DFT results

1. Ni2Se3 [R-3c]: PET-OMat-S (machine-learned potential) compression modulus 97 GPa
2. CuAu3Ag2In4Sn2 [Fmm2]: PET-OMAD-S (machine-learned potential) compression modulus 74 GPa
3. GdCuO3 [Pnma, #62]: GGA-PBEsol compression modulus 128 GPa
4. HgPF6Br [P1, #1]: PET-MAD-S 1.6+D3(BJ) (machine-learned potential) compression modulus 24 GPa
5. CaAu3Zn3 [P6_3/m, #176]: PET-OMat-S (machine-learned potential) compression modulus 65 GPa
6. CaPdPtGe2 [P4/nmm, #129]: GGA-PBEsol compression modulus 114 GPa
7. Ti3VPd8 [C2/m, #12]: SevenNet-0 (machine-learned potential) compression modulus 166 GPa
8. Pt2ZnGa2 [P-3m1]: GGA-PBEsol compression modulus 157 GPa
9. Hf4SiC2 [Cmcm, #63]: r²SCAN compression modulus 184 GPa
10. La4Ag3Cu [P4/mmm, #123]: PET-OMAD-S (machine-learned potential) compression modulus 57 GPa
11. Mg2Sb3As [Cm]: PET-OMAD-S (machine-learned potential) compression modulus 44 GPa
12. Mg2HgZnSe4 [I-4, #82]: PET-OMat-S (machine-learned potential) compression modulus 47 GPa